Calculated properties

compound; symmetry; system; method; remark; result
Ge vacancy near the SiO2/Si0.5Ge0.5(001) interface (Si0.5Ge0.5 strained to Si); -; 6.2 Å into the Si0.5Ge0.5 from interface 2, at a site bonded to 2 Ge + 2 Si; DFT (r2SCAN); "one site in one model; not converged with the cell's size; the same calculation in HSE06 missed its lab check"; "effective correlation energy U (charge 0) 0.37 eV; effective correlation energy U (charge -1) 0.31 eV"
α-quartz SiO2(10-10) surface with 7.6 vicinal Si-OH groups per nm²; -; etch step (*O)3Si(OH) + HCl(g) → (*O)2SiCl(OH) + *OH (HCl breaking the Si-O back bond), 1.31 nm² cell; r2SCAN+rVV10; -; "length of the new Si-Cl bond in the product 2.05 Å; length of the new O-H bond in the product 0.97 Å"
the reaction CH3C(CH)(CH2)NH2* → CH3C(C)(CH2)NH2* + H* on Pt(111); -; -; RPBE//rev-vdW-DF2; not checked against measurements; reaction energy (each species adsorbed separately) 0.11 eV
bare θ-TaN(0001), ending in Ta; -; ordered monolayer of the amine C8H19N (R-NH2 → RNH2*, R = octyl), 3.84 molecules per nm², 2 per cell; rev-vdW-DF2; this kind of calculation missed its lab check; monolayer thickness (from the uncoated surface's top atom to the molecules', not counting H) 9.0 Å
In-Ga-Zn oxide (amorphous, 1:2:1 metal atomic ratio); -; "O atom (bonded to 1 In, 1 Ga and 1 Zn; 2.66 Å from the defect) at an O vacancy holding one H (charge -1; as H on metal; the missing O was bonded to 1 In and 2 Ga; nearest metals Ga at 1.9 Å, In at 2.0 Å, Ga at 2.5 Å, Zn at 2.7 Å and In at 3.1 Å)"; DFT (r2SCAN); "not checked against measurements; a learned potential made the glass; metals trap two of the electrons, and in HSE06 such forms are almost never as stable as charge +1; includes a lasting rearrangement of the glass; without the cell's charged background, about 0.2 eV higher per unit of positive charge; with the core hole its sign may differ"; "initial-state O 1s binding-energy shift (relative to its element's mean in the defect-free film) 0.17 eV; initial-state O 1s binding-energy shift (relative to the same atom without the defect) 0.07 eV"
β-Si3N4; -; B_Si–C_Si, net spin 1 μB at charge 0 and 0 μB at charge -1, in a metastable form at charge 0; hybrid DFT (HSE06); the pair isn't bound at some charges; "transition level above valence band (0/-1) 0.82 eV; transition level below conduction band (0/-1) 4.95 eV"
Ga-P bond breaking by H3PO4(aq) in GaP modeled as a Ga(OH)2(H2O)-PH2 cluster; -; 4 further explicit waters, etchant at 1 mol/L, a path on which the metal first binds the new group; LC-ωPBE-D3(BJ)/SMD//B3LYP-D4; "this method missed its lab check; the change with temperature is unreliable; the metal has fewer neighbors than in many solids, so may react far more easily than its film; the metal may hold too few waters; ωB97M-V's barriers on metals are below measured ones"; "log10 of the Eyring rate per bond in s⁻¹ (80 °C, 1 mol/L of etchant) 4.6; log10 of the Eyring rate per bond in s⁻¹ (160 °C, 1 mol/L of etchant) 6.1"
WO2(CH3O)Cl + CH3OH → WO2(CH3O)2 + HCl (gas-phase protonolysis); -; -; CCSD(T)//ωB97X-D3(BJ); "the same calculation in ωB97M-V missed its lab check on activation energies; its basis overbinds saddles with such heavy atoms, so the barrier is probably too low"; activation enthalpy at 298 K (from separated reactants, singlet path) 15.3 kJ/mol
a-In-Zn-O (cation ratio In:Zn = 1:2); -; "O vacancy (charge +1; the missing O was bonded to 2 In and 1 Zn; nearest metals Zn at 1.7 Å, In at 2.1 Å, In at 2.1 Å, Zn at 2.9 Å and Zn at 3.2 Å)"; hybrid DFT (HSE06); "not checked against measurements; a learned potential made the glass"; energy relative to the mean of the two neighbouring charge states (positive if this form is never stable) 1.30 eV
non-crystalline ZrO2 layer over a non-crystalline Al2O3 underlayer; -; "Zr atom (bonded to 6 O at 2.01 to 2.18 Å; 2.7 Å from the defect's centre; 3.0 Å into the amorphous ZrO2 from the interface) at interstitial H (charge +1; 4.1 Å into the amorphous ZrO2 from the interface) in a stack"; HSE06 ΔSCF; "atoms' shifts narrowly missed their lab check; one small model of the interface"; core-level Zr 3d binding-energy shift (relative to the mean line inside the amorphous ZrO2 without the defect) 0.12 eV
gaseous GeBr4; -; name: germanium tetrabromide; binary-encounter-Bethe (BEB) theory on G0W0 levels//ωB97X-D3(BJ); not checked against measurements; electron energy at the peak of the ionization cross section 60 eV
a single In adatom on monolayer 1T-SnS2; -; unreacted with the surface; rev-vdW-DF2; the same calculation in r2SCAN+rVV10 missed its lab check; binding energy against the free atom (positive if bound) 2.55 eV
hydroxylated m-HfO2(001) with 7.6 bridging OH/nm²; -; "band of the Hf-O stretch of OH bonded to two Hf (mixed with the antisymmetric Hf-O stretch of O bonded to three Hf; bend of OH bonded to two Hf; one mode per cell) at the reacting site before the step O-H* + (O)2HfCl2* → (O)3HfCl* + HCl (earlier: HfCl4 binds at O-H and loses Cl as HCl, then the grafted group loses Cl as HCl to another O-H; one surface proton had also moved), 1.1 nm² cell"; DFT (PBEsol); -; mean length of the stretching bonds 2.121 Å
hydroxylated monoclinic ZrO2(-111), with 4.5 bridging OH per nm²; -; "surface Zr atom (bonded to 6 O, and to N of the adsorbate; 1.3 Å below the adsorbate-free surface's top heavy atom) beside the adsorbed product of the step O-H* + O-Zr(C5H5)(NMe2)2* → (O)2Zr(C5H5)(NMe2)* + HNMe2 (earlier: ZrCp(NMe2)3 binds at O-H and loses NMe2 as HNMe2), coverage 0.75 per nm²"; r2SCAN on r2SCAN+rVV10 geometries; the product may have lower forms; "Bader charge of Zr (ground state) 2.63 e; Bader charge of Zr (with the core hole, counting its charge) 2.65 e"
pristine Cu2O(111); -; "C atom (bonded to H, 2 C and Hf; one of 5 alike) of intact adsorbed HfCp(NMe2)3, coverage 0.81 per nm²"; r2SCAN+rVV10; "another termination may be more stable; the surface is metastable, as it has a lower form; partly dissociated, with a bond stretched by over 18%"; "bond length C-H 1.08 Å; shortest bond length C-C 1.41 Å; longest bond length C-C 1.42 Å; bond length C-Hf 2.55 Å; height above the adsorbate-free surface's top heavy atom 3.9 Å"
In-Ga-Zn oxide (amorphous, 10:1:1 metal atomic ratio); -; "H atom (neighbours In at 1.98 Å (which has 5 O), In at 2.00 Å (3 O); nearest O at 2.58 and 2.60 Å) at an O vacancy holding one H (charge 0; as H on metal; the missing O was bonded to 4 In; nearest metals In at 1.9 Å, In at 2.0 Å, In at 2.5 Å, In at 2.9 Å and In at 4.1 Å)"; LAK on r2SCAN geometries; "a learned potential made the glass; it may ionize in a larger cell; this form is never the stable one in HSE06"; net s spin on the atom (in its PAW sphere) 0.071 electrons
2H-WSe2 (P63/mmc) with Sb on 2.08% of the Se sites (6.7×10²⁰ cm⁻³); -; bulk layered crystal, periodic array of neutral dopants, at the undoped r2SCAN+rVV10 lattice, no spin-orbit coupling; HSE06 on r2SCAN+rVV10 geometries; not checked against measurements; "Fermi level below the valence band edge (undoped host with as many holes in rigid bands) 0.295 eV; density of states at the Fermi level (undoped host with as many holes in rigid bands) 5.2e+21 per eV per cm³"
(001)-oriented tetragonal PbTiO3 film (P4mm) sandwiched between shorted oxygen-terminated IrO2(110) electrodes; -; 11 cation planes thick, ending in TiO2, rutile IrO2 strained to fit the film, abrupt single-domain model; r2SCAN+rVV10; "the same calculation in HSE06 missed its lab check; an electrode reconstructed; a band edge is near the Fermi level in r2SCAN+rVV10, so carriers may spill into the film"; "electron barrier (interface that the polarization points away from) 1.79 eV; electron barrier (interface that the polarization points toward) 1.33 eV; hole barrier (interface that the polarization points away from) 0.21 eV; hole barrier (interface that the polarization points toward) 0.67 eV"
ZnGaInO4; P2/m, no. 10; Mg_Zn–W_In, Ga and Zn ordered in rows, charge +1, spin 1, on the In site with 6 O at a mean 2.19 Å, about C1 symmetry, nucleus: In with 6 O at 2.15 to 2.23 Å, 3.32 Å from the atom with the most spin; hybrid DFT (HSE06); "sensitive to the k-mesh; the isotropic part lacks core polarization"; "isotropic ¹¹⁵In hyperfine coupling a 239 MHz; axial ¹¹⁵In hyperfine coupling b (A∥ = a + 2b) 2.62 MHz"
elementary step Al(CH3CH(CH2)CH3)2Cl* → Al(CH3CH(CH2)CH3)2* + Cl* over the Al–Ru-terminated (110) surface of RuAl; -; -; RPBE//rev-vdW-DF2; this method puts whole depositions too far uphill; reaction energy (each species adsorbed separately) 0.05 eV
intergranular diffusion of C along the Σ5 (210)[001] symmetrical tilt boundary in fcc Cu; -; -; DFT (PBEsol); the same calculation in r2SCAN missed its lab check; "migration barrier of the interstitial C (along [001]) 0.65 eV; migration barrier of the interstitial C (along [1-20]) 1.00 eV"
perovskite BaZrO3 with 1 La and 1 Na both substituting for Ba per 8 formula units; -; lowest arrangement found, stress-free, space group P-4m2, pseudocubic axes a ≤ b ≤ c; PBEsol on r2SCAN+rVV10 geometries; this method missed its lab check; "optical permittivity along a 4.93; optical permittivity along b 4.93; optical permittivity along c 4.91"
Si-I; -; Ga_Si–Sn_Si, in its lowest form at each charge; DFT (r2SCAN); the pair may not be bound; "lowest principal value of the elastic dipole (positive if it expands the crystal) (charge -1, Fermi level at the valence band top) 8.3 eV; middle principal value of the elastic dipole (positive if it expands the crystal) (charge -1, Fermi level at the valence band top) 8.6 eV; highest principal value of the elastic dipole (positive if it expands the crystal) (charge -1, Fermi level at the valence band top) 8.6 eV"
CH3CH2O adsorbed on Ru(0001) precovered with 1.3 hfac per nm²; -; 1.59 nm² cell, hfac: hexafluoroacetylacetonate; optB88-vdW//rev-vdW-DF2; the same calculation in rev-vdW-DF2 missed its lab check on clean surfaces; formation energy (against CH4(g), H2O(g) and H2(g)) 0.37 eV
Sb_Si at the coincidence-site interface between C54 TiSi2(001) and bilayer graphene; -; one solute atom per 0.59 nm², matched at 1:4 surface cells, rotated by 0.1°, graphene strained by -2.8% and -3.4%, with a the shortest axis and c the longest; r2SCAN+rVV10; "not checked against measurements; an idealized interface, with no sites tried inside the graphene"; segregation energy from a substitutional site in bulk TiSi2 (negative if bound) (most stable site) -1.44 eV
Pt(CO)2(pyridine) → Pt(CO)2 + pyridine, isolated molecules; -; py: pyridine; r2SCAN-D4//ωB97X-D3(BJ); not checked against measurements; bond dissociation energy at 0 K 0.78 eV
Ba-substituted polar orthorhombic Hf0.25Zr0.75O2 with Ba on 3.12% of cation sites and 1.56% of the O sites vacant to compensate it; -; stress-free, one quasi-random Zr24Hf7BaO63 cell, uniform polarization reversal with oxygen crossing the cation planes, through Pbcm; DFT (LDA); not checked against measurements; "switching barrier 133.3 meV per formula unit; energy of the reversed state relative to the start, with the dopants left in place 0.2 meV per formula unit; spontaneous polarization (half the charge switched along c) 63.3 μC/cm²"
P on Si's site with added H near the interface of nitrided SiO2 on the polar faces of 4H-SiC; -; 0.7 Å into the 4H-SiC from interface 1, the Si face, (0001), of 4H-SiC against nitrided SiO2; hybrid DFT (HSE06); one site in one model; net spin moment (charge state +2) 0.00 μB
amorphous In-Ga oxide (In:Ga = 2:1); -; "12 O atoms (those within 4 Å of the defect) at interstitial H (charge -1; as H on metal; nearest metals In at 1.9 Å, In at 1.9 Å, Ga at 2.6 Å, In at 3.2 Å and Ga at 3.3 Å)"; DFT (r2SCAN); "not checked against measurements; a learned potential made the glass; usually not the lowest form at this charge; includes a lasting rearrangement of the glass; without the cell's charged background, about 0.2 eV higher per unit of positive charge"; mean initial-state O 1s binding-energy shift (relative to the same atoms without the defect) -0.03 eV
SiH4(ads) → SiH3(ads) + H(ads) on Ni-terminated δ-Ni2Si(100) (axes b < a < c), Si-precovered at 13.4 nm⁻²; -; 1.05 nm² cell; rev-vdW-DF2; "this method missed its lab check on clean surfaces' barriers; the surface itself rearranges"; "activation barrier from the adsorbed reactant 0.59 eV; reverse activation barrier from the separately adsorbed products 1.87 eV; energy of the transition state relative to the gas-phase reactant 0.30 eV"
6-atom Nb cluster on the bare α-Al2O3(0001) surface; -; unreacted with the surface; DFT (PBEsol); "the same calculation in r2SCAN+rVV10 missed its lab check; the flat form isn't level"; energy of the heaped or upright form less the flat-lying form -0.17 eV
SiH2I2* → SiHI2* + H* on Ni/Si-terminated NiSi(111) with 2.6 preadsorbed PF3 per nm²; -; 1.16 nm² cell; harmonic transition-state theory on r2SCAN+rVV10//rev-vdW-DF2; "the same calculation in rev-vdW-DF2 missed its lab check on clean surfaces' barriers; it may split as it lands; the barrier may be too high, as the path starts above the reactants' lowest state; the layer rearranges into a higher form than its reference, and a lower one may exist"; "log10 of the forward rate constant in s⁻¹ (200 °C) 6.5; log10 of the forward rate constant in s⁻¹ (300 °C) 7.4; log10 of the forward rate constant in s⁻¹ (400 °C) 8.1"